Simulation summary

PBEsol run on LaCu₂BiO₂S₂ [P4mm], on the lattice of LaCu2BiO2Se2 finished: mean NN distance = 2.356 Å, avg. NN distance at the S site (4 neighbors) = 2.411 Å
r²SCAN run on BaSrZnSi [R3m], on the lattice of BaSrZnAl finished: mean NN distance = 3.005 Å, avg. NN distance at the Si site (3 neighbors) = 2.609 Å
r²SCAN run on MgCd₂SnO₄ [R3m], on the lattice of MgCd2ZnO4 finished: mean NN distance = 2.041 Å, avg. NN distance at the Sn site (4 neighbors) = 2.207 Å
HSE06 run on Sc3GaAl2N6 [P3m1], on the lattice of In3GaAl2N6 finished: mean NN distance = 1.991 Å, avg. NN distance at the Sc site (4 neighbors) = 2.088 Å